Formula	Case	Functional	Remark	Result
gaseous CuCl	10 Pa diluted in 100 Pa N2	unimolecular rate theory on ωB97M-V//PBE0-D3(BJ)	this method missed its lab check on main-group rates; the vapour is mostly oligomers, which may decompose faster; faster routes may be missing	log k upper limit (base 10, k in s⁻¹), total one-step unimolecular decomposition via the monomer, 100 °C -62.0; log k upper limit (base 10, k in s⁻¹), total one-step unimolecular decomposition via the monomer, 200 °C -45.8; log k upper limit (base 10, k in s⁻¹), total one-step unimolecular decomposition via the monomer, 300 °C -35.3; log k upper limit (base 10, k in s⁻¹), total one-step unimolecular decomposition via the monomer, 400 °C -27.9
gaseous Cu(Me-amd)	10 Pa in 100 Pa of N2, Me-amd: N,N'-dimethylacetamidinate	unimolecular rate theory on PBE0-D3(BJ)	the same calculation in ωB97M-V missed its lab check on main-group rates; the vapour is mostly oligomers, which may decompose faster; faster routes may be missing	log k upper limit (base 10, k in s⁻¹), total one-step unimolecular decomposition via the monomer, 100 °C -27.3; log k upper limit (base 10, k in s⁻¹), total one-step unimolecular decomposition via the monomer, 200 °C -16.2; log k upper limit (base 10, k in s⁻¹), total one-step unimolecular decomposition via the monomer, 300 °C -9.1; log k upper limit (base 10, k in s⁻¹), total one-step unimolecular decomposition via the monomer, 400 °C -4.3; temperature at which an upper bound on the total one-step unimolecular decomposition rate by way of monomers reaches 0.01 s⁻¹ 470 °C
gaseous ScBr3	10 Pa diluted in 100 Pa N2	unimolecular rate theory on PBE0-D3(BJ)	the same calculation in ωB97M-V missed its lab check on main-group rates; the vapour is mostly oligomers, which may decompose faster; faster routes may be missing	log k upper limit (base 10, k in s⁻¹), total one-step unimolecular decomposition via the monomer, 100 °C -51.3; log k upper limit (base 10, k in s⁻¹), total one-step unimolecular decomposition via the monomer, 200 °C -36.3; log k upper limit (base 10, k in s⁻¹), total one-step unimolecular decomposition via the monomer, 300 °C -26.6; log k upper limit (base 10, k in s⁻¹), total one-step unimolecular decomposition via the monomer, 400 °C -19.9